Computed values

crystal  space group  method  formation energy from the elements [eV/atom]
InBBi2  R3m  PBEsol  0.55
NdVGa3  P6_3/mmc  PBE  -0.41
InGa2Al3Sb6  Cm  PBEsol  -0.10
YSc2GaN4  C2/m  PET-OMAD-S (machine-learned potential)  -1.47